Task: estimate the r2SCAN+rVV10 result for zincblende AlN with 25% In cation substitution (stress-free, one quasi-random Al36In12N48 cell).
Answer: average effective coordination number of Al 4.0, average bond length of Al 1.904 angstrom, average effective coordination number of In 4.0, average bond length of In 2.124 angstrom, average effective coordination number of N 3.7 and average bond length of N 1.933 angstrom

Task: estimate the r2SCAN+rVV10 result for zinc blende AlN with Y on 4.17% of the cation sites (stress-free, one quasi-random Al46Y2N48 cell).
Answer: average effective coordination number of Al 4.0, average bond length of Al 1.896 angstrom, average effective coordination number of Y 4.0, average bond length of Y 2.173 angstrom, average effective coordination number of N 3.9 and average bond length of N 1.899 angstrom

Task: estimate the r2SCAN+rVV10 result for layered hexagonal (held flat) Al0.75Sc0.25N with Y on 16.7% of the cation sites (clamped to the wurtzite phase's (0001) plane at -2% biaxial strain, one quasi-random Al28Sc12Y8N48 cell).
Answer: average effective coordination number of Al 3.3, average bond length of Al 1.840 angstrom, average effective coordination number of Y 4.3, average bond length of Y 2.186 angstrom, average effective coordination number of Sc 4.1 and average bond length of Sc 2.047 angstrom

Q: What does r2SCAN+rVV10 give for rs-Al<sub>0.67</sub>Sc<sub>0.33</sub>N with 8.33 cation% Y (stress-free, one quasi-random Al28Sc16Y4N48 cell)?
A: The average effective coordination number of Al is 5.7, the average bond length of Al is 2.086 angstrom, the average effective coordination number of Sc is 5.8, the average bond length of Sc is 2.183 angstrom, the average effective coordination number of Y is 5.9 and the average bond length of Y is 2.266 angstrom.

Q: What does r2SCAN+rVV10 give for O-deficient, Al-doped monoclinic HfO<sub>2</sub> (P21/c), 12.5% of cation sites holding Al and 3.12% of O sites empty for charge neutrality (clamped to the polar phase's (111) plane at -2% biaxial strain, in its own lowest orientation, one quasi-random Hf28Al4O62 cell)?
A: The average effective coordination number of Al is 4.8, the average bond length of Al is 1.863 angstrom, the average effective coordination number of Hf is 6.3, the average bond length of Hf is 2.102 angstrom, the average effective coordination number of O is 3.1 and the average bond length of O is 2.067 angstrom.

Task: estimate the r2SCAN+rVV10 result for monoclinic (P21/c) Hf0.5Zr0.5O2 with Al on 6.25% of the cation sites, Gd on 6.25% of the cation sites and compensating vacancies on 3.12% of the O sites (stress-free, one quasi-random Hf14Zr14Al2Gd2O62 cell) (remark: a more distorted form of the stress-free monoclinic phase is lower).
Answer: average effective coordination number of Al 4.9, average bond length of Al 1.904 angstrom, average effective coordination number of Hf 6.5, average bond length of Hf 2.118 angstrom, average effective coordination number of Zr 6.5 and average bond length of Zr 2.132 angstrom

Q: What does r2SCAN+rVV10 give for Mg-Ta co-doped h-BN-like AlN (25% Mg, 12.5% Ta of cation sites), constrained to be planar (stress-free, one quasi-random Al30Mg12Ta6N48 cell)?
A: The average effective coordination number of Al is 4.5, the average bond length of Al is 1.962 angstrom, the average effective coordination number of Ta is 4.7, the average bond length of Ta is 2.004 angstrom, the average effective coordination number of Mg is 4.8 and the average bond length of Mg is 2.083 angstrom.

Q: What does r2SCAN+rVV10 give for magnesium- and hafnium-codoped wurtzite AlN, with 12.5% and 12.5% of cation sites occupied, respectively (stress-free, one quasi-random Al36Mg6Hf6N48 cell)?
A: The average effective coordination number of Al is 3.9, the average bond length of Al is 1.898 angstrom, the average effective coordination number of Hf is 4.0, the average bond length of Hf is 2.040 angstrom, the average effective coordination number of Mg is 3.9 and the average bond length of Mg is 2.056 angstrom.

Task: estimate the r2SCAN+rVV10 result for wurtzite Al<sub>0.75</sub>Sc<sub>0.25</sub>N with substitutional Mg (4.17% of cations) and substitutional O (4.17% of anions) (stress-free, one quasi-random Al34Sc12Mg2N46O2 cell).
Answer: average effective coordination number of Al 4.0, average bond length of Al 1.899 angstrom, average effective coordination number of Sc 4.0, average bond length of Sc 2.072 angstrom, average effective coordination number of Mg 4.0 and average bond length of Mg 2.048 angstrom

Task: estimate the r2SCAN+rVV10 result for Y-doped wurtzite AlN with Y on 8.33% of cation sites, confined to alternate (0001) planes (stress-free, Al44Y4N48 cell).
Answer: average effective coordination number of Al 4.0, average bond length of Al 1.899 angstrom, average effective coordination number of Y 4.1, average bond length of Y 2.195 angstrom, average effective coordination number of N 3.8 and average bond length of N 1.906 angstrom

Q: What does r2SCAN+rVV10 give for layered hexagonal (held flat) AlN with Lu on 33.3% of the cation sites (clamped to the wurtzite phase's (0001) plane at -3% biaxial strain, one quasi-random Al32Lu16N48 cell)?
A: The average effective coordination number of Al is 3.3, the average bond length of Al is 1.802 angstrom, the average effective coordination number of Lu is 3.9, the average bond length of Lu is 2.105 angstrom, the average effective coordination number of N is 2.9 and the average bond length of N is 1.844 angstrom.

Q: What does r2SCAN+rVV10 give for La-substituted wurtzite Al<sub>0.67</sub>Sc<sub>0.33</sub>N (16.7% cation-site substitution) (stress-free, one quasi-random Al24Sc16La8N48 cell)?
A: The average effective coordination number of Al is 3.9, the average bond length of Al is 1.922 angstrom, the average effective coordination number of Sc is 4.1, the average bond length of Sc is 2.112 angstrom, the average effective coordination number of La is 4.2 and the average bond length of La is 2.377 angstrom.

Q: What does r2SCAN+rVV10 give for calcium- and silicon-codoped wurtzite AlN, with 8.33% and 8.33% of cation sites occupied, respectively ((0001) film at -1% biaxial strain, one quasi-random Al40Ca4Si4N48 cell)?
A: The average effective coordination number of Al is 3.9, the average bond length of Al is 1.883 angstrom, the average effective coordination number of Ca is 4.0, the average bond length of Ca is 2.210 angstrom, the average effective coordination number of Si is 3.9 and the average bond length of Si is 1.780 angstrom.

Task: estimate the r2SCAN+rVV10 result for AlN constrained to the flat-layered hexagonal structure with In (16.7% of total cations) progressively filling consecutive cation layers stacked along [0001] (stress-free, Al40In8N48 cell).
Answer: average effective coordination number of Al 4.5, average bond length of Al 1.964 angstrom, average effective coordination number of In 4.2, average bond length of In 2.074 angstrom, average effective coordination number of N 4.3 and average bond length of N 1.976 angstrom

Q: What does r2SCAN+rVV10 give for monoclinic (P21/c) ZrO2 with Al on 6.25% of the cation sites and compensating vacancies on 1.56% of the O sites (clamped to the polar phase's (001) plane at +3% biaxial strain, in its own lowest orientation, one quasi-random Zr30Al2O63 cell)?
A: The average effective coordination number of Al is 5.0, the average bond length of Al is 1.914 angstrom, the average effective coordination number of Zr is 6.4, the average bond length of Zr is 2.136 angstrom, the average effective coordination number of O is 3.2 and the average bond length of O is 2.122 angstrom.

Q: What does r2SCAN+rVV10 give for Al<sub>0.67</sub>Sc<sub>0.33</sub>N, layered hexagonal, buckling suppressed by constraint, B dopant on 2.08% of cation sites (stress-free, one quasi-random Al31Sc16BN48 cell)?
A: The average effective coordination number of Al is 4.4, the average bond length of Al is 1.966 angstrom, the average effective coordination number of Sc is 4.8, the average bond length of Sc is 2.108 angstrom, the average effective coordination number of B is 3.0 and the average bond length of B is 1.571 angstrom.